| compound | symmetry | system | theory | remark | result |
|---|---|---|---|---|---|
| PtCoPd | No. 107 | - | MACE-MPA-0 (machine-learned potential) | without LO-TO splitting | highest optical phonon frequency at Γ 215 cm⁻¹ |
| Ta2WMo2 | Fmmm | +1.5% biaxial strain in the (001) plane | GGA-PBEsol | - | density of states within about 0.2 eV of the Fermi energy 0.555 states/eV per atom; strain energy E_s 8.456 meV per atom; average in-plane stress (tensile positive) 5.525 GPa |